| Compound | Space group | Case | Functional | Remark | Result |
|---|---|---|---|---|---|
| α-quartz silicon dioxide | P3_221 | Na–C defect pair (Na_i–C_Si), lowest-energy configuration for each charge state | HSE06 | the supercell may bias an open shell's anisotropy; not checked against measurements | lowest principal elastic dipole moment at charge 0 (positive sign: defect expands the lattice) -6.0 eV; intermediate principal elastic dipole component, charge 0 (sign convention: positive = expansive) -0.1 eV; highest principal component of the elastic dipole tensor, P_max (charge state 0, positive for expansion of the host) 9.5 eV |
| zircon-type hafnium orthosilicate | - | vanadium at the Hf position, lowest-energy configuration for each charge state | r2SCAN | the supercell may bias an open shell's anisotropy; not checked against measurements | lowest eigenvalue of the elastic dipole tensor in charge state -2, with the Fermi level at the VBM (positive for lattice expansion) 5.2 eV; intermediate principal value of the force dipole tensor (elastic dipole, positive for dilation of the crystal) in the -2 charge state, E_F at the valence band top 6.8 eV; maximum eigenvalue of the elastic dipole tensor P_ij for q = -2 and E_F = E_VBM (positive = expansive) 13.3 eV |